{"formula": "Nb2TiSiC4", "sg": "P3m1, #156", "case": "strained +4.5% in shear between [1-100] and [0001]", "xc": "OFR2", "calculated band-gap energy [eV]": 0.0}
{"formula": "Zn4SSe3", "sg": "Cm, #8", "xc": "DFT-r2SCAN", "ρ_calc [g cm⁻³]": 5.020, "mean nearest-neighbor separation [Å]": 2.396, "cell length a [Å]": 14.67, "cell parameter along the b axis [Å]": 3.952, "lattice constant c [Å]": 6.841, "conventional unit cell angle β [°]": 117.8}